Simulation summary

When ZrPd2Sb (#194) is calculated with DFT-r2SCAN, the elastic stiffness coefficient c33 is 190.1 GPa, the elastic stiffness coefficient c44 is 44.09 GPa, the polycrystalline Poisson's ratio ν (Hill average) is 0.373, the longitudinal sound velocity v_l (polycrystalline) is 4.642 km/s, the aggregate shear-wave velocity V_S is 2.091 km/s and the Debye temperature Θ_D from the average sound velocity is 264.6 K.

When RhMn3Ag2 (Amm2) is calculated with HISS (remark: not the ground state), the near-Fermi-level density of states (DOS, window half-width ≈ 0.2 eV) is 0.341 states/eV per atom, the spin polarisation near the Fermi level is -29.18 % and the highest spin moment of any atom is 4.477 μB.

When PrTiGe (P4/nmm) (+2.4% biaxial strain in the (100) plane, other dimensions held) is calculated with DFT-PBEsol (remark: doubtful: the cells may be in different spin or electronic states, so their differences needn't come from the stated change), the net magnetization is 0.96 Bohr magnetons per atom.

When Ge2N2O (#44) ((100) biaxial strain, ε_∥ = +2%, ε_⊥ = 0) is calculated with r2SCAN+rVV10, the hole effective mass (harmonic mean over directions) is 1.312 m_0, the E(ε) − E(0) is 5.216 meV atom⁻¹ and the average in-plane stress (tensile positive) is 3.499 GPa.